First-principles data

PET-OMat-S (machine-learned potential) gives stannite-type copper cobalt tin selenide (-1.2% biaxial strain in the (110) plane) an energy relative to the unstrained cell of 1.977 meV/atom and a mean in-plane stress, positive in tension of -1.149 GPa.
MACE-MPA-0+D3(BJ) (machine-learned potential) gives BaSrMg<sub>4</sub>Bi<sub>4</sub> (No. 164) (+1.2% uniaxial strain along [1-100]) an energy relative to the unstrained cell of 0.756 meV/atom and a uniaxial stress, positive in tension of 0.627 GPa.
MACE-MPA-0 (machine-learned potential) predicts that Ge<sub>7</sub>C (No. 156) (+3% shear strain between [0001] and [1-100]) has an energy relative to the unstrained cell of 1.740 meV/atom and a shear stress of 0.898 GPa.
SevenNet-0 (machine-learned potential) gives Mg<sub>2</sub>Zn<sub>5</sub>O<sub>7</sub> (No. 8) (+2.4% biaxial strain in the (001) plane, other dimensions held) an energy relative to the unstrained cell of 12.32 meV/atom and a mean in-plane stress, positive in tension of 6.335 GPa.
AIREBO (force field) predicts that diamond (carbon) (+1.5% biaxial strain in the (111) plane, other dimensions held) has an energy relative to the unstrained cell of 10.62 meV/atom and a mean in-plane stress, positive in tension of 19.37 GPa.
PET-OMat-S (machine-learned potential) gives BaSr<sub>2</sub>Sn<sub>3</sub>O<sub>6</sub> (No. 5) (-3.6% biaxial strain in the (001) plane, other dimensions held) an energy relative to the unstrained cell of 14.48 meV/atom and a mean in-plane stress, positive in tension of -3.789 GPa.
MACE-MPA-0 (machine-learned potential) gives Co8GeSi7 (R3) (+1.8% shear strain between [0001] and [1-100]) an energy relative to the unstrained cell of 1.349 meV/atom and a shear stress of 2.191 GPa.
PET-OMAD-S+D3(BJ) (machine-learned potential) gives Ga<sub>6</sub>PAs<sub>5</sub> (No. 156) (+1.2% biaxial strain in the (10-10) plane) an energy relative to the unstrained cell of 2.779 meV/atom and a mean in-plane stress, positive in tension of 1.683 GPa.
MACE-MPA-0 (machine-learned potential) predicts that CdMn<sub>4</sub>S<sub>5</sub> (No. 166) (+0.75% biaxial strain in the (0001) plane) has an energy relative to the unstrained cell of 0.497 meV/atom and a mean in-plane stress, positive in tension of 0.596 GPa.
GFN1-xTB (tight binding) predicts that NbWMo<sub>2</sub>S<sub>8</sub> (No. 8) (+2.4% uniaxial strain along [010]) has an energy relative to the unstrained cell of 4.144 meV/atom and a uniaxial stress, positive in tension of 3.194 GPa.
r2SCAN meta-GGA gives In4Al2P3Sb3 (Cm) (+1.2% uniaxial strain along [100]) an energy relative to the unstrained cell of 0.953 meV/atom and a uniaxial stress, positive in tension of 0.921 GPa.
MACE-MPA-0 (machine-learned potential) gives TiNbAl<sub>6</sub> (No. 12) (-1% biaxial strain in the (100) plane) an energy relative to the unstrained cell of 3.413 meV/atom and a mean in-plane stress, positive in tension of -3.637 GPa.
Stillinger-Weber (force field) predicts that Zn8S5Se3 (P3m1) (+1% biaxial strain in the (0001) plane) has an energy relative to the unstrained cell of 1.712 meV/atom and a mean in-plane stress, positive in tension of 1.308 GPa.
PET-OMAD-S (machine-learned potential) predicts that Sn (Imma) (-1.5% biaxial strain in the (001) plane) (remark: doubtful) has an energy relative to the unstrained cell of 4.683 meV/atom and a mean in-plane stress, positive in tension of -1.871 GPa.
PET-OMat-S+D3(BJ) (machine-learned potential) predicts that YTaO<sub>4</sub> (yttrium tantalate) (No. 4) (+2% biaxial strain in the (001) plane) has an energy relative to the unstrained cell of 10.23 meV/atom and a mean in-plane stress, positive in tension of 6.730 GPa.
PET-OMAD-S (machine-learned potential) gives a sheet of PtSe2 (+1.2% biaxial strain in its plane) an energy relative to the unstrained cell of 2.465 meV/atom and a mean in-plane stress, positive in tension of 0.827 N/m.
PET-OMat-S (machine-learned potential) predicts that monoclinic HfO2 (P21/c) (+1.8% shear strain between [100] and [010]) has an energy relative to the unstrained cell of 1.518 meV/atom and a shear stress of 2.328 GPa.
PET-OMAD-S+D3(BJ) (machine-learned potential) predicts that Rb<sub>2</sub>NaBiCl<sub>6</sub> (No. 123) (+2% biaxial strain in the (001) plane) has an energy relative to the unstrained cell of 5.250 meV/atom and a mean in-plane stress, positive in tension of 1.278 GPa.
GGA-PBEsol predicts that In<sub>2</sub>AlGaO<sub>6</sub> (No. 8) (-0.8% biaxial strain in the (001) plane) has an energy relative to the unstrained cell of 0.939 meV/atom and a mean in-plane stress, positive in tension of -1.296 GPa.
GGA-PBE gives ScGaN2 (P4/mmm) (-0.5% biaxial strain in the (100) plane) an energy relative to the unstrained cell of 0.773 meV/atom and a mean in-plane stress, positive in tension of -2.220 GPa.
GGA-PBE predicts that Ga3Al3NP5 (Cm) (+3% uniaxial strain along [010], other dimensions held) has an energy relative to the unstrained cell of 7.647 meV/atom and a uniaxial stress, positive in tension of 4.218 GPa.
CHGNet 0.3.0 (machine-learned potential) predicts that a two-dimensional crystal of ordered W<sub>0.5</sub>Mo<sub>0.5</sub>Te<sub>2</sub> (-2.4% biaxial strain in its plane) has an energy relative to the unstrained cell of 10.43 meV/atom and a mean in-plane stress, positive in tension of -1.685 N/m.
rigid-ion Morse (force field) predicts that NiO (nickel oxide) (No. 166) (+2.4% uniaxial strain along [0001]) has an energy relative to the unstrained cell of 4.838 meV/atom and a uniaxial stress, positive in tension of 7.112 GPa.
EAM (force field) gives Ta<sub>4</sub>NiAl<sub>11</sub> (No. 21) (+2% biaxial strain in the (001) plane, other dimensions held) (remark: doubtful: it relaxed to a cell whose proportions differ from the given one's by over 8%) an energy relative to the unstrained cell of 41.08 meV/atom and a mean in-plane stress, positive in tension of 3.598 GPa.
PET-OMAD-S (machine-learned potential) gives AlIn2Ga3N6 (Cm) (+1.5% uniaxial strain along [100], other dimensions held) an energy relative to the unstrained cell of 2.398 meV/atom and a uniaxial stress, positive in tension of 4.034 GPa.
PET-OMAD-S (machine-learned potential) predicts that TaO<sub>2</sub>F (tantalum dioxyfluoride) (No. 123) (+1.5% uniaxial strain along [110], other dimensions held) has an energy relative to the unstrained cell of 3.777 meV/atom and a uniaxial stress, positive in tension of 5.344 GPa.
PET-OMAD-S (machine-learned potential) predicts that NaLiSn<sub>4</sub>As<sub>4</sub> (No. 10) (-1.6% biaxial strain in the (001) plane) has an energy relative to the unstrained cell of 4.120 meV/atom and a mean in-plane stress, positive in tension of -1.771 GPa.
SevenNet-0 (machine-learned potential) predicts that ScInO<sub>3</sub> (No. 155) (-1% biaxial strain in the (0001) plane) has an energy relative to the unstrained cell of 2.222 meV/atom and a mean in-plane stress, positive in tension of -2.807 GPa.
SevenNet-0 (machine-learned potential) predicts that NiAs-type titanium monosulfide (+3% uniaxial strain along [11-20], other dimensions held) has an energy relative to the unstrained cell of 7.061 meV/atom and a uniaxial stress, positive in tension of 4.928 GPa.
rev-vdW-DF2 gives H (hydrogen) (No. 65) (+2.25% shear strain between [010] and [100]) an energy relative to the unstrained cell of 0.043 meV/atom and a shear stress of 0.033 GPa.
GGA-PBEsol predicts that WO3 (Pm-3m) (+2% biaxial strain in the (110) plane, other dimensions held) has an energy relative to the unstrained cell of 18.03 meV/atom and a mean in-plane stress, positive in tension of 10.43 GPa.
GGA-PBE predicts that a two-dimensional crystal of InS (indium monosulfide) (+6% biaxial strain in its plane) has an energy relative to the unstrained cell of 47.56 meV/atom and a mean in-plane stress, positive in tension of 3.471 N/m.